Calculated properties

(101)-oriented alpha-cristobalite SiO$_{2}$ with 4.9 Q3 Si-OH surface sites per nm², band of the C-C stretch of CH3 bonded to C (the lower in wavenumber of 2 such; 2 modes per cell) at the reacting site after the step O-SiMe3* + [AlMe2(OiPr)]2 → O-Al2Me3(OiPr)2* + SiMe4 (earlier: SiMe3(NMe2) binds at O-H and loses NMe2 as HNMe2), cell covering 1.6 square nanometres
functional: DFT (PBEsol)
remark: not checked against measurements; the product may have lower forms
IR intensity per cell with the field normal to the surface: 2.4 km/mol

Mo(110) with no preadsorbed species, band of the Zn-C stretch of CH2 bonded to C and Zn (one mode per cell) at the reacting site after the step ZnEt2 → ZnEt* + Et*, cell covering 1.1 square nanometres
functional: rev-vdW-DF2
remark: not checked against measurements; the product may have lower forms
IR intensity per cell with the field normal to the surface: 5.1 km/mol

bare Ir(111), band of the bend of IrH bonded to 9 Ir and Si (the higher in wavenumber of 2 such; one mode per cell) at the reacting site after the step SiH3* → SiH2* + H* (earlier: SiH4 dissociates at its bond to H), 1.0 nm² cell
functional: rev-vdW-DF2
remark: not checked against measurements; one H had left the Si atom beforehand, which the equation doesn't show; the product may have lower forms
IR intensity per cell with the field normal to the surface: 0.3 km/mol

H-covered GaN(0001), band of the Ga-H stretch of GaH bonded to three N (2 modes per cell) at the reacting site before the step H* + H* → H2(g) (at two neighbouring top atoms (Ga-H and Ga-H); with H on three top atoms in four), cell covering 1.0 square nanometres
functional: DFT (PBEsol)
remark: not checked against measurements
IR intensity per cell with the field normal to the surface: 46 km/mol

bare Rh(111), band of the up-and-down vibration of H bonded to three Rh (one mode per cell) at the reacting site before the step C5H5* + H* → CpH (earlier: CpH dissociates at a bond to H), 1.0 nm² cell
functional: rev-vdW-DF2
remark: not checked against measurements
IR intensity per cell with the field normal to the surface: 0.2 km/mol

β-Si$_{3}$N$_{4}$(0001) with NH$_{2}$ and NH coverages of 6.0 and 6.0 nm⁻², band of the scissor of CH2 bonded to C and N (mixed with the antisymmetric deformation of CH3 bonded to C; the higher in wavenumber of 2 such; one mode per cell) at the reacting site before the step N-Hf(NH2)(NEtMe)2* + NH3 → N-Hf(NH2)2(NEtMe)* + HNEtMe (earlier: Hf(NEtMe)4 binds at N-H and loses NEtMe as HNEtMe, then NH3 replaces the grafted group's NEtMe with NH2, releasing HNEtMe), cell covering 1.5 square nanometres
functional: DFT (PBEsol)
remark: not checked against measurements; rough, from few k-points
IR intensity per cell summed over both in-plane directions: 3.2 km/mol

amorphous InGaZnO$_{4}$ with 6.9 OH/nm², band of the symmetric C-H stretch of CH2 bonded to C and Zn (one mode per cell) at the reacting site after the step O-H* + ZnEt2 → O-ZnEt* + C2H6, cell covering 1.2 square nanometres
functional: r²SCAN+rVV10
remark: not checked against measurements; one small patch, and a learned potential made the glass; noisy force constants; the product may have lower forms
IR intensity per cell with the field normal to the surface: 11 km/mol

bare Ru(0001), band of the bend of CH bonded to two C and Co (mixed with the C-C stretch of CH bonded to two C and Co; the 4th highest in wavenumber of 6 such; 2 modes per cell) at the reacting site after the step CoCp(CO)2 → Co(C5H5)(CO)* + CO*, 1.0 nm² cell
functional: DFT (PBEsol)
remark: not checked against measurements; the product may have lower forms
IR intensity per cell with the field normal to the surface: 0.7 km/mol

AlN(10$\bar{1}$0) surface with each top-layer Al capped by one NH$_{2}$ and each top-layer N by one H, band of the scissor of NH2 bonded to Al and Hf (one mode per cell) at the reacting site after the step N-H* + N-Hf(NH2)3* → (N)2Hf(NH2)2* + NH3 (earlier: HfCl4 binds at N-H and loses Cl as HCl, then NH3 replaces the grafted group's Cl with NH2, releasing HCl (three times)), cell covering 0.9 square nanometres
functional: DFT (PBEsol)
remark: not checked against measurements; the product may have lower forms
IR intensity per cell with the field normal to the surface: 2.9 km/mol

hydroxylated m-HfO$_{2}$($\bar{1}$11) (2.3 terminal OH and 2.3 μ-OH per nm²), band of the Hf-O stretch of O bonded to Hf and Mo (mixed with the skeletal bend at Mo bonded to four F and three O; symmetric Mo-F stretch of F bonded to Hf and Mo; one mode per cell) at the reacting site after the step O-MoF5* + H2O → O-MoF4(OH)* + HF (earlier: MoF6 binds at O-H and loses F as HF), cell covering 1.3 square nanometres
functional: rev-vdW-DF2
remark: not checked against measurements; other bonds also changed, which the equation doesn't show; the product may have lower forms; less sure, as it couples to atoms that were held
IR intensity per cell with the field normal to the surface: 26 km/mol

W(110), with half a layer of O in threefold hollows (2×1), band of the rock of CH3 bonded to N (mixed with the antisymmetric N-C stretch of CH3 bonded to N; the 3rd highest in wavenumber of 3 such; 2 modes per cell) at the reacting site after the step SiMe3(NMe2) → SiMe3* + NMe2*, 1.1 nm² cell
functional: r²SCAN+rVV10
remark: not checked against measurements; the product may have lower forms
IR intensity per cell with the field normal to the surface: 0.5 km/mol

zincblende ZnS(110) surface with one H$_{2}$S adsorbed per surface Zn atom and 1/3 of the molecules dissociated to SH + H, band of the bend of SH bonded to Hf and Zn (the 4th highest in wavenumber of 4 such; one mode per cell) at the reacting site after the step S-H* + HfCl4 → S-HfCl3* + HCl, cell covering 1.2 square nanometres
functional: DFT (PBEsol)
remark: not checked against measurements; the product may have lower forms; less sure, as it couples to atoms that were held
IR intensity per cell with the field normal to the surface: 0.8 km/mol

bare hexagonal La2O3(0001), band of the rock of CH3 bonded to N (mixed with the antisymmetric N-C stretch of CH3 bonded to N; the 3rd highest in wavenumber of 4 such; one mode per cell) at the reacting site after the step SiMe3(NMe2) → SiMe3* + NMe2*, 1.2 nm² cell
functional: r²SCAN+rVV10
remark: not checked against measurements; the product may have lower forms
IR intensity per cell with the field normal to the surface: 0.1 km/mol

Cu(100) with no preadsorbed species, band of the symmetric C-H stretch of CH3 bonded to Si (3 modes per cell) at the reacting site after the step SiMe3(NMe2) → SiMe3* + NMe2*, cell covering 1.0 square nanometres
functional: rev-vdW-DF2
remark: not checked against measurements; the product may have lower forms
IR intensity per cell with the field normal to the surface: 35 km/mol

otherwise clean Si(001)-2×1, band of the bend of CH bonded to three Si (2 modes per cell) at the reacting site before the step Cl* + H* → HCl(g) (at neighbouring atoms of two dimers in one row (Si-Cl and C-H)), 2.4 nm² cell
functional: rev-vdW-DF2
remark: not checked against measurements
IR intensity per cell with the field normal to the surface: 0.3 km/mol